Relaxed structures from a DFT study of Al on Ir's site paired with one Ir vacancy in Al3Ir (P63/mmc)

They can include metastable forms and reference structures, such as a clean host or a free molecule. Learned potentials proposed many of the starting structures, and made any amorphous part.

A periodic cell (Al145Ir46), relaxed in r2SCAN:
191
Lattice="12.8153 -7.3989 0 0 14.7978 0 0 0 15.4911" pbc="T T T"
Al 8.601 -2.487 0.622
Al 4.269 -2.427 0.595
Al 2.267 1.239 0.554
Al 10.607 1.334 0.601
Al 12.791 4.927 0.605
Al 0.014 4.956 0.577
Al 6.46 8.528 0.609
Al 2.18 8.631 0.59
Al 10.647 -6.136 0.72
Al 6.411 1.079 0.675
Al 4.033 4.935 0.726
Al 8.687 5.083 0.698
Al 6.42 3.722 1.082
Al 12.734 0.068 1.799
Al 0.162 2.589 1.803
Ir 2.011 6.263 1.847
Ir 10.809 6.252 1.849
Al 6.384 11.028 1.824
Ir 6.409 -1.359 1.859
Ir 10.646 -1.265 1.937
Ir 2.19 -1.223 1.917
Al 0.078 0.063 1.906
Ir 8.586 2.434 1.936
Ir 4.254 2.451 1.917
Ir 12.776 2.525 1.926
Ir 4.238 9.825 1.93
Ir 8.524 9.852 1.89
Al 2.13 11.108 1.908
Al 8.491 -0.023 2.018
Ir 6.468 6.22 1.957
Al 4.247 7.326 2.041
Al 4.36 -0.008 2.069
Al 10.643 3.786 2.087
Al 10.683 -3.744 2.181
Al 8.627 7.383 2.187
Al 2.35 3.894 2.662
Al 8.416 -2.479 3.246
Al 10.721 1.144 3.229
Al 2.14 1.19 3.232
Al 2.049 8.636 3.212
Al 6.361 8.691 3.219
Al 4.291 12.301 3.24
Al 0.017 12.386 3.229
Al 6.421 2.047 3.305
Al 7.889 4.519 3.324
Al 5.075 4.555 3.342
Al 0.037 5.126 3.292
Al 10.661 8.509 3.733
Al 2.455 6.184 4.34
Al 6.344 -0.989 4.363
Al 0.039 2.569 4.373
Al 10.512 5.919 4.364
Al 8.486 9.884 4.443
Al 10.612 -1.382 4.503
Al 2.113 -1.217 4.496
Al 8.706 2.337 4.535
Al 4.143 2.36 4.518
Al 12.776 2.508 4.476
Al 4.195 9.844 4.479
Al 6.545 6.394 4.566
Al 6.426 3.706 5.505
Al 2.121 3.757 5.467
Al 0.019 7.314 5.647
Al 6.373 -3.646 5.675
Al 12.494 7.548 5.711
Al 10.642 -4.052 5.836
Ir 8.56 -2.532 5.814
Ir 12.697 -2.544 5.847
Al 8.552 -0.061 5.844
Ir 2.073 1.214 5.799
Ir 6.412 1.187 5.812
Ir 10.699 1.201 5.791
Ir 4.287 4.985 5.824
Ir 8.586 4.962 5.842
Ir 12.776 4.98 5.792
Al 8.854 7.571 5.812
Ir 2.125 8.646 5.782
Ir 6.457 8.68 5.811
Al 2.084 11.12 5.821
Ir 4.229 12.319 5.791
Al 4.226 -0.005 5.873
Al 10.686 3.662 5.888
Al 4.313 7.438 5.886
Al 2.093 6.105 7.023
Al 6.385 -1.275 7.061
Al 10.704 -1.316 7.1
Al 0.144 2.515 7.095
Al 8.441 2.49 7.124
Al 4.307 2.582 7.097
Al 6.491 6.111 7.118
Al 0.004 9.743 7.108
Al 4.289 9.928 7.109
Al 1.979 13.629 7.089
Al 10.689 6.103 7.151
Al 8.413 9.923 7.176
Al 10.692 -6.127 7.788
Al 4.196 -2.406 8.33
Al 10.624 1.195 8.338
Al 2.196 1.252 8.341
Al 4.275 5.011 8.345
Al 2.181 8.586 8.332
Al 8.517 -2.436 8.364
Al 6.364 1.189 8.352
Al 12.784 4.848 8.351
Al 0.005 4.919 8.358
Al 8.583 4.906 8.388
Al 6.362 8.602 8.369
Al 12.759 7.421 9.499
Al 10.662 -3.758 9.571
Ir 6.375 -1.234 9.648
Al 12.798 -0.02 9.629
Al 6.414 3.706 9.648
Ir 2.139 6.171 9.63
Al 8.591 7.418 9.57
Al 6.371 11.099 9.63
Ir 2.096 13.575 9.644
Ir 10.658 -1.27 9.665
Al 4.249 0.003 9.714
Al 8.522 -0.019 9.696
Ir 8.528 2.445 9.684
Ir 12.807 2.432 9.656
Ir 0.041 2.496 9.665
Ir 4.285 2.475 9.665
Al 2.16 3.715 9.651
Al 10.674 3.653 9.713
Ir 10.677 6.09 9.723
Ir 6.431 6.175 9.687
Al 4.278 7.403 9.732
Ir 4.241 9.867 9.659
Ir 8.483 9.881 9.732
Al 2.111 11.096 9.662
Al 10.686 8.612 10.829
Al 8.534 -2.513 10.99
Al 12.796 -2.47 10.96
Al 2.095 1.239 10.959
Al 10.665 1.211 10.989
Al 6.414 1.257 10.989
Al 4.295 4.914 10.993
Al 8.543 4.957 11.007
Al 12.804 4.996 10.981
Al 2.103 8.636 10.967
Al 6.456 8.623 11.002
Al 4.277 12.301 10.967
Al 8.607 -4.963 12.242
Al 12.776 -4.926 12.178
Al 10.665 -1.255 12.223
Al 2.171 -1.23 12.203
Al 6.405 -1.208 12.205
Al 12.803 2.502 12.215
Al 2.151 6.157 12.19
Al 10.653 6.188 12.234
Al 4.267 9.836 12.217
Al 4.292 2.461 12.252
Al 8.52 2.499 12.27
Al 6.417 6.139 12.281
Ir 10.699 -6.15 13.54
Al 6.427 -3.701 13.477
Ir 8.564 -2.464 13.541
Al 0.012 -0.004 13.485
Ir 2.136 1.223 13.488
Ir 6.411 1.179 13.532
Ir 10.696 1.243 13.537
Al 2.134 3.688 13.545
Ir 0.002 4.942 13.493
Ir 4.217 4.958 13.542
Al 0 7.407 13.487
Ir 2.136 8.639 13.521
Ir 6.409 8.646 13.547
Al 2.151 11.095 13.531
Ir 0.025 12.338 13.534
Ir 4.284 12.318 13.519
Al 10.691 -3.688 13.594
Al 4.271 -0.005 13.584
Al 8.559 0.016 13.554
Al 10.692 3.709 13.581
Ir 8.603 4.975 13.55
Al 4.28 7.404 13.565
Al 8.539 7.412 13.596
Al 6.415 3.708 13.785
Al 6.444 -1.289 14.825
Al 0.023 2.423 14.777
Al 2.102 6.199 14.806
Al 10.732 6.231 14.833
Al 2.123 13.553 14.849
Al 10.687 -1.178 14.872
Al 4.374 2.521 14.886
Al 8.462 2.542 14.908
Al 6.366 6.058 14.93
Al 0.015 9.853 14.861
Al 4.322 9.873 14.867
Al 8.531 9.87 14.861

A periodic cell (Al145Ir46), relaxed in r2SCAN:
191
Lattice="12.8153 -7.3989 0 0 14.7978 0 0 0 15.4911" pbc="T T T"
Al 8.608 -2.462 0.614
Al 4.258 -2.438 0.596
Al 2.269 1.245 0.552
Al 10.588 1.262 0.598
Al 12.79 4.881 0.592
Al 6.488 8.478 0.639
Al 2.163 8.628 0.605
Al 10.54 8.582 0.626
Al 6.431 1.066 0.677
Al 0.013 4.945 0.69
Al 4.04 4.963 0.727
Al 8.651 5.132 0.707
Al 6.39 3.697 1.078
Al 0.089 -0.008 1.811
Al 0.081 2.517 1.831
Ir 10.814 6.215 1.823
Ir 2.019 6.263 1.848
Al 6.421 11.01 1.772
Ir 8.597 -4.945 1.929
Ir 6.409 -1.373 1.861
Ir 2.207 -1.238 1.917
Ir 10.623 -1.198 1.883
Al 12.74 0.047 1.897
Ir 8.539 2.417 1.941
Ir 4.184 2.458 1.949
Ir 12.78 2.506 1.929
Ir 6.393 6.166 1.916
Ir 4.257 9.831 1.941
Al 2.138 11.097 1.926
Al 10.615 3.756 2.034
Al 4.366 -0.011 2.06
Al 8.469 -0.02 2.058
Al 4.244 7.347 2.063
Al 10.699 -3.66 2.164
Al 2.204 3.877 2.531
Al 8.56 7.277 2.468
Al 8.411 -2.477 3.238
Al 2.135 1.135 3.227
Al 10.703 1.241 3.209
Al 2.09 8.633 3.231
Al 0.005 12.337 3.23
Al 4.358 12.262 3.231
Al 6.345 2.037 3.338
Al 7.801 4.471 3.317
Al 4.979 4.561 3.33
Al 10.69 8.466 3.321
Al 6.464 8.767 3.262
Al 0.009 5.104 3.67
Al 10.416 5.825 4.274
Al 12.809 -4.961 4.413
Al 10.54 -1.183 4.436
Al 6.362 -0.984 4.37
Al 2.399 6.18 4.367
Al 8.724 -4.836 4.48
Al 12.809 2.421 4.5
Al 6.456 6.397 4.483
Al 4.243 9.821 4.493
Al 2.188 13.483 4.472
Al 8.685 2.352 4.554
Al 4.005 2.474 4.56
Al 8.652 7.452 5.438
Al 6.363 3.711 5.5
Al 12.752 7.343 5.6
Al 6.457 -3.655 5.681
Al 1.856 3.869 5.739
Al 0.049 7.022 5.718
Ir 10.766 -6.009 5.844
Al 10.984 -3.484 5.838
Ir 8.617 -2.46 5.804
Al 4.233 0.01 5.838
Ir 10.73 1.149 5.79
Ir 2.073 1.215 5.797
Ir 6.394 1.201 5.83
Ir 4.187 4.936 5.831
Ir 8.572 4.884 5.828
Ir 2.13 8.596 5.805
Ir 6.408 8.673 5.814
Al 2.13 11.056 5.832
Ir 0.013 12.304 5.776
Ir 4.267 12.314 5.793
Al 8.522 -0.001 5.874
Al 10.712 3.633 5.905
Al 4.308 7.406 5.875
Al 10.664 6.23 6.992
Al 8.595 -4.925 7.071
Al 6.391 -1.265 7.062
Al 0.036 2.317 7.12
Al 8.38 2.538 7.138
Al 4.281 2.559 7.115
Al 6.509 6.128 7.081
Al 2.196 6.212 7.141
Al 0.023 9.686 7.1
Al 4.352 9.907 7.113
Al 2.053 13.566 7.095
Al 10.649 -1.169 7.176
Al 0.019 4.891 7.827
Al 8.529 -2.45 8.35
Al 4.243 -2.433 8.345
Al 2.188 1.214 8.347
Al 12.756 4.855 8.307
Al 6.457 8.62 8.343
Al 6.345 1.192 8.36
Al 10.602 1.282 8.357
Al 4.303 4.998 8.362
Al 8.612 4.957 8.361
Al 2.214 8.646 8.362
Al 10.676 8.631 8.353
Al 12.807 -0.046 9.519
Al 6.423 -3.704 9.64
Al 10.723 -3.657 9.573
Ir 6.381 -1.239 9.647
Al 2.113 3.739 9.577
Al 6.396 3.71 9.637
Ir 10.691 6.16 9.624
Ir 2.135 13.552 9.65
Al 0.011 14.785 9.602
Ir 8.58 -4.923 9.658
Ir 10.616 -1.192 9.726
Al 4.258 -0.001 9.723
Al 8.502 0.016 9.691
Ir 0.013 2.443 9.669
Ir 12.812 2.435 9.654
Ir 4.255 2.479 9.68
Ir 8.52 2.485 9.687
Al 10.679 3.689 9.721
Ir 2.19 6.203 9.715
Ir 6.436 6.175 9.672
Al 4.307 7.418 9.708
Al 8.568 7.406 9.68
Ir 4.287 9.877 9.666
Al 2.129 11.086 9.67
Al 0 4.972 10.835
Al 10.718 -6.145 10.969
Al 8.558 -2.476 10.982
Al 10.69 1.198 10.991
Al 2.122 1.263 10.969
Al 6.399 1.27 10.996
Al 4.255 4.918 11
Al 8.507 4.913 10.992
Al 2.091 8.591 10.985
Al 6.423 8.634 10.993
Al 4.293 12.295 10.975
Al 0.014 12.356 10.956
Al 8.574 -4.951 12.221
Al 10.685 -1.267 12.236
Al 2.174 -1.24 12.204
Al 6.407 -1.208 12.206
Al 0.012 2.542 12.184
Al 12.808 2.49 12.214
Al 2.131 6.119 12.23
Al 10.637 6.154 12.183
Al 4.241 9.838 12.228
Al 4.279 2.473 12.273
Al 8.526 2.465 12.273
Al 6.402 6.132 12.266
Al 12.808 7.383 13.441
Ir 8.55 -2.488 13.535
Ir 12.807 -2.473 13.522
Ir 2.111 1.213 13.498
Ir 6.411 1.159 13.531
Ir 10.7 1.225 13.54
Ir 8.59 4.96 13.537
Al 0.001 7.392 13.481
Ir 2.127 8.63 13.536
Ir 6.399 8.638 13.545
Ir 10.675 8.628 13.52
Al 6.403 11.093 13.47
Ir 0.007 12.323 13.513
Ir 4.266 12.318 13.526
Al 10.678 -3.706 13.579
Al 4.26 -0.003 13.589
Al 8.562 -0.004 13.573
Al 2.126 3.676 13.614
Al 10.682 3.687 13.559
Ir 4.211 4.945 13.551
Al 4.266 7.395 13.567
Al 8.525 7.401 13.6
Al 2.138 11.086 13.554
Al 6.412 3.687 13.77
Al 12.789 -5.015 14.786
Al 6.427 -1.304 14.823
Al 2.076 6.194 14.829
Al 10.729 6.176 14.798
Al 2.109 13.555 14.846
Al 10.715 -1.216 14.854
Al 12.805 2.421 14.865
Al 4.395 2.525 14.916
Al 8.468 2.551 14.916
Al 6.347 6.045 14.902
Al 4.331 9.856 14.882
Al 8.493 9.886 14.867

A periodic cell (Al145Ir46), relaxed in r2SCAN:
191
Lattice="12.8153 -7.3989 0 0 14.7978 0 0 0 15.4911" pbc="T T T"
Al 2.124 1.178 0.54
Al 8.549 -2.497 0.636
Al 4.271 -2.304 0.649
Al 6.597 1.165 0.599
Al 10.743 1.216 0.636
Al 0.055 4.896 0.616
Al 4.321 5 0.576
Al 12.786 4.95 0.631
Al 10.609 8.609 0.62
Al 2.146 8.691 0.626
Al 6.357 8.654 0.636
Al 8.447 4.865 0.653
Al 10.654 -3.766 1.948
Al 8.641 -0.046 1.949
Al 10.68 3.702 1.95
Al 2.147 11.181 1.95
Al 6.343 -3.66 1.952
Ir 10.752 -1.271 1.951
Ir 6.439 -1.192 1.951
Ir 2.18 -1.131 1.951
Al 4.348 0.37 1.951
Ir 8.594 2.433 1.951
Al 0.118 2.507 1.953
Al 2.652 3.427 1.951
Al 6.168 3.489 1.951
Ir 2.166 6.004 1.951
Ir 6.359 6.108 1.951
Ir 10.652 6.168 1.951
Al 0.079 7.367 1.953
Al 4.23 7.392 1.951
Al 8.478 7.367 1.951
Al 12.783 7.408 1.951
Ir 0.032 9.874 1.951
Ir 4.227 9.861 1.951
Ir 8.43 9.858 1.951
Al 8.448 4.866 3.248
Al 8.551 -2.496 3.265
Al 4.27 -2.303 3.252
Al 6.598 1.163 3.302
Al 10.74 1.218 3.266
Al 0.053 4.894 3.288
Al 12.785 4.949 3.271
Al 4.32 5.001 3.326
Al 10.609 8.613 3.281
Al 2.147 8.693 3.276
Al 6.357 8.653 3.266
Al 2.126 1.179 3.363
Al 4.423 2.422 3.991
Al 12.771 -4.984 4.525
Al 6.45 -1.256 4.52
Al 10.709 -1.248 4.501
Al 8.623 2.451 4.519
Al 10.602 6.126 4.499
Al 2.148 6.192 4.506
Al 6.419 6.212 4.517
Al 0.009 9.883 4.519
Al 8.492 9.854 4.512
Al 4.264 9.958 4.499
Al 2.095 13.542 4.528
Al 4.258 0.074 5.656
Al 2.181 3.657 5.677
Al 6.363 3.68 5.687
Al 10.691 -3.707 5.786
Ir 8.562 -2.48 5.814
Ir 4.27 -2.413 5.806
Al 8.568 -0.012 5.83
Ir 10.701 1.224 5.819
Ir 0.031 4.918 5.843
Ir 8.513 4.913 5.81
Ir 12.792 4.929 5.813
Al 0.019 7.39 5.828
Al 4.265 7.432 5.814
Al 8.521 7.395 5.846
Al 12.771 7.379 5.796
Ir 10.653 8.625 5.833
Ir 2.135 8.662 5.818
Ir 6.396 8.655 5.822
Al 6.4 -3.676 5.863
Ir 2.063 1.195 5.898
Ir 6.447 1.215 5.855
Al 10.669 3.691 5.863
Ir 4.263 4.985 5.869
Al 2.134 11.125 5.861
Al 4.264 2.463 6.993
Al 8.547 -4.926 7.142
Al 2.158 -1.183 7.148
Al 6.368 -1.183 7.14
Al 10.689 -1.238 7.14
Al 0.03 2.471 7.148
Al 8.494 2.469 7.14
Al 2.151 6.128 7.138
Al 6.377 6.133 7.143
Al 10.671 6.169 7.141
Al 0 9.856 7.148
Al 4.267 9.859 7.141
Al 10.68 -6.158 8.379
Al 8.522 -2.452 8.372
Al 10.661 1.243 8.375
Al 2.163 1.254 8.394
Al 6.369 1.259 8.383
Al -0.001 4.938 8.382
Al 4.266 4.893 8.385
Al 8.539 4.932 8.374
Al 2.134 8.615 8.376
Al 6.407 8.627 8.376
Al 0.012 12.334 8.373
Al 4.265 12.327 8.372
Ir 8.543 -4.928 9.696
Ir 12.803 -4.923 9.697
Al 10.668 -3.689 9.696
Ir 6.394 -1.23 9.696
Ir 10.665 -1.228 9.697
Al 0.009 0.007 9.697
Al 4.266 0 9.695
Al 8.525 0.012 9.697
Al 12.804 0.004 9.697
Ir 4.266 2.468 9.696
Ir 8.536 2.478 9.696
Ir 12.812 2.467 9.697
Al 2.128 3.698 9.697
Al 6.402 3.702 9.698
Al 10.68 3.707 9.696
Ir 2.124 6.157 9.697
Ir 6.414 6.162 9.697
Ir 10.685 6.176 9.697
Al 4.269 7.383 9.696
Al 8.546 7.402 9.697
Ir 4.268 9.856 9.696
Al 2.135 11.091 9.697
Al 6.401 11.096 9.697
Ir 2.138 13.56 9.696
Al 10.68 -6.157 11.013
Al 8.524 -2.453 11.021
Al 12.814 -2.462 11.013
Al 10.66 1.243 11.018
Al 2.164 1.254 11
Al 6.369 1.258 11.01
Al 4.266 4.895 11.008
Al 8.54 4.932 11.019
Al 2.135 8.615 11.018
Al 6.406 8.625 11.017
Al 0.011 12.332 11.02
Al 4.265 12.328 11.02
Al 2.156 -1.184 12.245
Al 0.03 2.47 12.247
Al 0 9.854 12.246
Al 8.546 -4.927 12.251
Al 6.37 -1.185 12.252
Al 10.689 -1.237 12.253
Al 8.492 2.47 12.253
Al 2.15 6.128 12.256
Al 6.378 6.131 12.251
Al 10.672 6.171 12.252
Al 4.268 9.86 12.252
Al 4.266 2.465 12.4
Al 6.401 -3.677 13.532
Ir 2.065 1.195 13.495
Ir 6.447 1.214 13.537
Al 10.669 3.691 13.527
Ir 4.262 4.985 13.524
Al 8.521 7.394 13.547
Al 2.134 11.124 13.532
Al 10.691 -3.708 13.605
Ir 8.562 -2.48 13.579
Ir 4.271 -2.415 13.586
Al 8.569 -0.012 13.563
Ir 10.702 1.223 13.575
Ir 0.032 4.917 13.552
Ir 8.512 4.912 13.583
Ir 12.792 4.93 13.58
Al 0.019 7.389 13.567
Al 4.265 7.432 13.578
Al 12.772 7.38 13.602
Ir 10.653 8.624 13.559
Ir 2.135 8.661 13.575
Ir 6.396 8.655 13.571
Al 4.259 0.072 13.731
Al 2.181 3.656 13.717
Al 6.363 3.679 13.711
Al 12.769 -4.984 14.87
Al 6.449 -1.254 14.872
Al 10.708 -1.25 14.893
Al 8.626 2.45 14.874
Al 10.601 6.124 14.894
Al 2.149 6.192 14.887
Al 6.419 6.212 14.876
Al 0.009 9.885 14.874
Al 8.493 9.853 14.881
Al 4.263 9.957 14.894
Al 2.097 13.542 14.865
Al 4.418 2.42 15.402

A periodic cell (Al145Ir46), relaxed in r2SCAN:
191
Lattice="12.8153 -7.3989 0 0 14.7978 0 0 0 15.4911" pbc="T T T"
Al 8.621 -2.504 0.622
Al 4.271 -2.448 0.59
Al 2.16 1.217 0.648
Al 6.397 1.21 0.588
Al 10.775 1.171 0.629
Al 4.198 4.895 0.622
Al 8.548 4.951 0.59
Al 2.044 8.57 0.629
Al 6.422 8.608 0.588
Al 10.659 8.616 0.648
Al 0.002 12.399 0.622
Al 0.002 5.029 0.7
Ir 6.405 -1.235 1.925
Ir 10.659 -1.222 1.857
Al 8.55 -0.004 1.907
Al 0.002 2.469 1.93
Ir 4.304 2.453 1.887
Ir 8.537 2.467 1.926
Al 6.412 3.696 1.864
Al 10.681 3.687 1.882
Ir 10.65 6.133 1.883
Ir 2.16 6.176 1.857
Ir 6.414 6.164 1.925
Al 4.268 7.395 1.907
Ir 0.002 9.871 1.917
Ir 4.281 9.866 1.926
Ir 8.515 9.852 1.887
Al 2.137 11.086 1.882
Al 6.407 11.095 1.864
Ir 2.169 13.532 1.883
Al 4.267 0.001 1.978
Al 8.552 7.4 1.978
Al 10.636 -3.673 2.321
Al 2.183 3.726 2.321
Al 0.002 14.741 2.273
Al 0.002 7.368 2.36
Al 6.444 1.228 3.219
Al 8.531 4.906 3.221
Al 6.374 8.627 3.219
Al 4.288 12.305 3.221
Al 8.452 -2.471 3.256
Al 10.648 1.276 3.262
Al 4.366 4.928 3.256
Al 2.17 8.675 3.262
Al 0.002 12.318 3.251
Al 10.781 -6.143 3.366
Al 2.038 1.256 3.366
Al 0.002 4.865 3.401
Al 10.599 -1.214 4.403
Al 2.219 6.185 4.403
Al 2.191 -1.257 4.462
Al 6.385 -1.223 4.484
Al 4.317 2.374 4.452
Al 8.534 2.476 4.493
Al 10.628 6.141 4.462
Al 6.433 6.176 4.484
Al 8.502 9.773 4.452
Al 4.285 9.875 4.493
Al 0.002 9.951 4.463
Al 10.782 -3.82 5.184
Al 0.002 0.166 5.171
Al 2.036 3.578 5.184
Al 0.002 7.446 5.29
Al 6.468 -3.721 5.797
Ir 8.606 -2.477 5.796
Al 8.549 -0.006 5.788
Ir 6.424 1.208 5.775
Ir 10.666 1.256 5.816
Al 6.351 3.678 5.797
Al 10.675 3.723 5.847
Ir 4.213 4.922 5.796
Ir 8.487 4.89 5.777
Al 4.27 7.393 5.788
Ir 6.395 8.607 5.775
Ir 2.153 8.655 5.816
Al 2.144 11.122 5.847
Ir 4.331 12.289 5.777
Ir 0.002 12.359 5.778
Al 4.302 -0.045 5.868
Ir 2.222 1.175 5.857
Al 8.517 7.354 5.868
Ir 10.597 8.574 5.857
Al 0.002 4.96 5.958
Al 0.002 2.347 6.848
Al 8.679 -4.874 7.076
Al 6.437 -1.259 7.116
Al 10.677 -1.226 7.098
Al 1.977 -1.141 7.084
Al 4.139 2.525 7.076
Al 8.518 2.465 7.115
Al 6.382 6.14 7.116
Al 2.142 6.173 7.098
Al 10.841 6.258 7.084
Al 0.002 9.747 7.077
Al 4.301 9.864 7.115
Al 8.56 -2.464 8.344
Al 6.353 1.25 8.317
Al 4.258 4.935 8.344
Al 8.605 4.963 8.315
Al 6.465 8.648 8.317
Al 0.002 12.257 8.325
Al 4.214 12.362 8.315
Al 10.712 -6.136 8.355
Al 10.658 1.247 8.35
Al 2.107 1.263 8.355
Al 2.16 8.646 8.35
Al 0.002 4.897 8.455
Al 6.402 -3.694 9.635
Al 8.54 0.001 9.646
Ir 0.002 2.47 9.633
Al 6.417 3.705 9.635
Al 0.002 7.408 9.647
Al 4.279 7.4 9.646
Al 0.002 14.792 9.625
Ir 8.552 -4.919 9.666
Al 10.679 -3.698 9.67
Ir 2.13 -1.231 9.667
Ir 6.404 -1.228 9.663
Ir 10.69 -1.234 9.693
Al 4.265 0.006 9.664
Ir 4.267 2.48 9.666
Ir 8.547 2.465 9.669
Al 2.139 3.7 9.67
Al 10.68 3.7 9.682
Ir 2.129 6.165 9.693
Ir 6.415 6.171 9.663
Ir 10.689 6.168 9.667
Al 8.553 7.405 9.664
Ir 0.002 9.859 9.655
Ir 4.272 9.864 9.669
Al 2.139 11.099 9.682
Al 4.287 -2.474 10.964
Al 8.527 -2.465 10.982
Al 2.142 1.216 10.978
Al 6.417 1.238 10.964
Al 10.675 1.234 10.984
Al 4.292 4.934 10.982
Al 8.532 4.925 10.964
Al 0.002 4.954 11.039
Al 2.144 8.633 10.984
Al 6.402 8.637 10.964
Al 10.677 8.615 10.978
Al 0.002 12.342 10.975
Al 6.399 -1.228 12.221
Al 10.662 -1.226 12.23
Al 0.002 2.451 12.195
Al 4.279 2.461 12.215
Al 8.54 2.468 12.225
Al 2.157 6.173 12.23
Al 6.42 6.171 12.221
Al 10.67 6.15 12.215
Al 0.002 9.863 12.218
Al 4.279 9.867 12.225
Al 8.54 9.86 12.215
Al 2.149 13.549 12.215
Ir 10.689 -6.168 13.532
Ir 4.273 -2.467 13.524
Ir 8.553 -2.478 13.537
Al 4.275 -0.004 13.548
Al 8.545 -0.005 13.535
Ir 2.129 1.231 13.532
Ir 6.414 1.224 13.524
Ir 10.686 1.223 13.54
Al 6.415 3.691 13.533
Al 10.679 3.693 13.526
Ir 4.266 4.921 13.537
Ir 8.545 4.931 13.524
Al 4.274 7.394 13.535
Al 8.543 7.395 13.548
Ir 2.133 8.622 13.54
Ir 6.405 8.623 13.524
Al 2.139 11.092 13.526
Al 6.404 11.09 13.533
Ir 0.002 12.329 13.537
Al 0.002 14.786 13.538
Al 10.68 -3.706 13.553
Al 2.138 3.693 13.553
Ir 0.002 4.927 13.571
Al 0.002 7.399 13.558
Al 2.143 -1.237 14.843
Al 10.684 -1.242 14.843
Al 0.002 2.47 14.834
Al 4.282 2.456 14.846
Al 2.134 6.157 14.843
Al 10.676 6.161 14.843
Al 8.536 9.855 14.846
Al 6.441 -1.267 14.864
Al 8.578 2.447 14.873
Al 6.378 6.132 14.864
Al 4.24 9.846 14.873
Al 0.002 9.908 14.866
